First-principles data

Within PBE+D3(BJ), InVP₂Br₂ (P6̄m2) is found to have a ΔHf of -0.4 eV per atom.
Within GGA-PBE, HfZrNb₂O₈ (P2/m) is found to have a ΔHf of -2.9 eV per atom.
Sc2InYN4 (P4/mmm) was studied in GGA-PBEsol, where its ΔHf equals -1.4 eV per atom.
CSi₂O₆ (C222) was studied in GGA-PBE (remark: doubtful: it includes the strain energy of another functional's geometry), where its ΔHf equals -2.0 eV per atom.
Within MACE-MPA-0 (machine-learned potential), Na₇LiB₄O₁₀ (P1) is found to have a ΔHf of -2.2 eV per atom.
Within SevenNet-l3i5 (machine-learned potential), ZrPb3 (I4/mmm) is found to have a ΔHf of 0.1 eV per atom.
Sc₃HfRu₈ (R3m) was studied in LDA, where its ΔHf equals -0.3 eV per atom.
Within PET-MAD-S 1.6 (machine-learned potential), W₃TiSe₅Te₃ (Pm) (remark: doubtful: it includes the strain energy of another functional's geometry) is found to have a ΔHf of -0.5 eV per atom.